Calculated properties

Q: What does DFT (PBEsol) give for a sheet of MoSeTe (+4.5% biaxial strain in its plane)?
A: The work function is 4.9 eV.

Task: estimate the DFT (r2SCAN) result for a 2D slab of Cl3 V1.
Answer: work function 6.3 eV

Q: What does DFT (PBE) give for a 2D slab of As1 In1 S4 (both in-plane lattice constants changed by +2%)?
A: The work function is 6.3 eV.

Task: estimate the DFT (PBEsol) result for a 2D slab of Nb1 Pd1 Se6 Ta1.
Answer: work function 5.3 eV

Q: What does DFT (r2SCAN) give for a 2D slab of Hf1 Nb1 S4 (both in-plane lattice constants changed by +2%)?
A: The work function is 5.4 eV.

Q: What does DFT (PBEsol) give for a 2D slab of Hf1 Se4 Ti1?
A: The work function is 5.3 eV.

Q: What does DFT-LDA give for a 2D slab of S1 Se1 V1 (remark: doubtful)?
A: The work function is 5.9 eV.

Task: estimate the DFT (PBE) result for a 2D slab of Pd1 S3 Se3 Ta2 (uniaxial strain ε_yy = +1.2%, y in-plane and ⊥ shortest lattice vector) (remark: doubtful).
Answer: work function 5.3 eV

Q: What does DFT (PBE) give for a 2D slab of Hf3 Se8 V1 (remark: doubtful)?
A: The work function is 5.2 eV.

Task: estimate the DFT (PBEsol) result for a 2D slab of Hf1 Se4 V1.
Answer: work function 5.3 eV

Task: estimate the DFT-LDA result for a sheet of HfTeSe2.
Answer: work function 4.9 eV

Q: What does DFT (PBEsol) give for a 2D slab of Co1 Ni1 O4 (uniaxial strain of -2% parallel to the shortest primitive vector)?
A: The work function is 7.6 eV.